First-principles data

crystal & space group & system & theory & remark & result & measured \\
\hline
CsAuSe & Cmcm & +2.25% biaxial strain in the (001) plane & GGA-PBEsol & without LO-TO splitting & highest phonon wavenumber at q = 0 (without LO–TO splitting) 234 cm⁻¹ & - \\
InB3N4 & Imm2 & at 3 GPa & rev-vdW-DF2 & - & lattice parameter along the a axis 2.684 Å; length of lattice vector b 11.65 Å; unit-cell edge length c 5.127 Å; D_calc 4.210 g/cm³; average nearest-neighbor distance 1.526 Å; mean bond length between the In site and its 3 nearest neighbours 1.887 Å & - \\
Sn5Ge2Si3 & R3m & -1.5% uniaxial strain along [0001] & PET-MAD-S 1.6 (machine-learned potential) & - & E_strained − E_unstrained 1.611 meV atom⁻¹; tension-positive uniaxial stress -1.296 GPa & - \\
PtBi2 & P-3m1 & started as P-3m1 & DFT-LDA & - & electronic density of states near the Fermi level (within about 0.2 eV) 0.596 states/eV per atom; relative total energy (Pa-3 phase taken as zero) 49.69 meV atom⁻¹ & - \\
simple cubic Bi & - & - & PET-OMAD-S (machine-learned potential) & - & bulk modulus B_0 46 GPa & Bi (R-3m): bulk modulus = 31.5 GPa (298 K, isothermal) \\
NbWS4 & P-6m2 & +4.5% biaxial strain in the (0001) plane & PBE+D3(BJ) & - & out-of-plane strain normal to (0001) -1.068 % & - \\
Fe5Pt3 & Im-3m & on the lattice of Fe5Co3 & GGA-PBE & - & electronic density of states near the Fermi level (within about 0.2 eV) 1.270 states/eV per atom; spin polarization near the Fermi level -65.09 %; highest spin moment of any atom 2.635 Bohr magnetons & - \\
SbBN2 & R3m & - & PET-OMAD-S (machine-learned potential) & - & V/N 10.6 Å³ per atom & - \\